First-principles data

r2SCAN+rVV10 gives tetragonal NaAgIn4Pb (P4/nmm) a total magnetic moment per atom of 0.0 μ_B/atom.